DFT results

At the r2SCAN with HSE06 band edges level, an As-for-O substitution (As<sub>O</sub>) in inverse spinel zinc orthostannate in P4<sub>1</sub>22 (at the 8d position surrounded by 3 Zn and 1 Sn atoms at 2.04 Å on average) (remark: a lower state may be missing; the host's gap may be too narrow; this method missed its lab check) shows a (0/−) defect level above the top of the valence band of 2.98 eV and a (0/−) defect level below the bottom of the conduction band of 0.29 eV. According to optB88-vdW//rev-vdW-DF2, the reaction HI* → H* + I* on Ru(0001) precovered with 1.9 chd per nm² (1.59 nm² cell, chd: 1,3-cyclohexadiene) (remark: not checked against measurements) has a reaction energy with each species adsorbed separately of -2.34 eV. According to r2SCAN on HSE06 geometries, the Li-Na pair (Li<sub>Mg</sub>–Na<sub>Mg</sub>) in MgO (magnesium oxide) in Fm-3m (charge state -1, total spin 1/2, point group approx. Cs) (remark: HSE06, which gave the structure, may spread the hole too far) has a total lithium spin population of 0.00 electrons, a total magnesium spin population of -0.02 electrons, a total sodium spin population of 0.00 electrons and a total oxygen spin population of 1.02 electrons. At the harmonic transition-state theory on RPBE//rev-vdW-DF2 level, the reaction Si3H8* → SiH3SiH2SiH2* + H* on Si-terminated tetragonal MoSi2(112) precovered with 4.0 N(CH3)2 per nm² (1.24 nm² cell) (remark: the reactant is unbound in this method, so this means little) shows a base-10 logarithm of the forward reaction rate constant in s⁻¹ at 200 °C of -2.9, a base-10 logarithm of the forward reaction rate constant in s⁻¹ at 300 °C of -0.2 and a base-10 logarithm of the forward reaction rate constant in s⁻¹ at 400 °C of 1.6. According to LAK on r2SCAN geometries, an O atom (bonded to 2 In and 2 Zn; 3.50 Å from the defect) at interstitial H (charge +1; as a hydroxyl; nearest metals Zn at 2.5 Å, Zn at 2.6 Å, In at 2.8 Å, In at 2.8 Å and In at 3.2 Å) in amorphous In-Ga-Zn oxide (In:Ga:Zn = 2:1:2) (remark: such values missed their lab check; a learned potential made the glass; includes a lasting rearrangement of the glass) has a ¹⁷O quadrupolar coupling constant C_Q of 1.99 MHz. At the DFT-HSE06 level, the Sc-vacancy pair (Sc<sub>Si</sub>–V<sub>C</sub>) in 4H-silicon carbide in P6<sub>3</sub>mc (at the h site of C and the k site of Si, spin moment 1 μB in charge state 0 and 0 μB in charge state -1) (remark: the spin is unsure) shows a mass-weighted lattice relaxation ΔQ between the 0 and -1 charge states of 1.17 amu^½ Å and a peak atomic displacement for the 0/-1 charge-state pair of 0.10 Å. According to ωB97M-V/SMD//B3LYP-D4 with no outer waters, the [Sn(C<sub>2</sub>O<sub>4</sub>)<sub>2</sub>]²⁻ dianion in the aqueous phase (distorted seesaw, singlet, ligand bound by 4 carboxyl O; ligand, in any protonation state: oxalate) has a HOMO level of -9.180 eV, an E<sub>LUMO</sub> (possibly a diffuse state) of 0.804 eV, a solvation energy from a continuum solvent model of -737.3 kJ/mol and a dipole moment relative to the centre of mass of 14.86 D. According to DFT-r2SCAN, one Tl atom dissolved in the fluorosilicate dielectric (SiOF) with 7% F (charge state +3, averaged over the lowest-energy site in each cell) (remark: the glass is a bond-switching model) has a Bader charge on the Tl atom of 1.79 e and a total spin moment of the cell of 0.0 μB. At the DFT-r2SCAN level, orthorhombic antipolar Hf<sub>0.75</sub>Zr<sub>0.25</sub>O<sub>2</sub> (space group No. 61, Pbca) containing silicon on 6.25% of its cation sites (zero stress, one Hf<sub>23</sub>Zr<sub>7</sub>Si<sub>2</sub>O<sub>64</sub> special quasirandom structure (SQS)) (remark: not checked against measurements) shows a relative energy (polar Pca2_1 phase = 0) of 19.2 meV per formula unit. At the r2SCAN-D4//ωB97X-D3(BJ) level, the gas-phase oxygen atom transfer reaction Ir(CH<sub>2</sub>CHCH<sub>2</sub>)(CO)<sub>3</sub> + N<sub>2</sub>O → IrO(CH<sub>2</sub>CHCH<sub>2</sub>)(CO)<sub>3</sub> + N<sub>2</sub> (remark: the same calculation in ωB97M-V missed its lab check on transition metals' reaction enthalpies; a species has a lower, rearranged form) shows a heat of reaction ΔH at 298 K of 18.6 kJ/mol. According to r2SCAN+rVV10//rev-vdW-DF2, cod dissociation from adsorbed CuO(cod) on Cu(111) (cod: 1,5-cyclooctadiene) (remark: the same calculation in rev-vdW-DF2 missed its lab check; the saddle has no imaginary mode on a rigid slab) has an activation energy from the adsorbed reactant of 1.23 eV. At the RPBE on rescaled rev-vdW-DF2 geometries level, one zirconium atom replacing a host atom in the outermost atomic plane of the stepped (211) face of rhodium (remark: the same calculation in rev-vdW-DF2 missed its lab check on pure metals) shows a ΔE<sub>sub</sub> (Zr from Zr(s), Rh to Rh(s)) of -2.33 eV and a ΔE<sub>seg</sub> (this site minus the equivalent site at 4.5 Å depth) of -0.40 eV.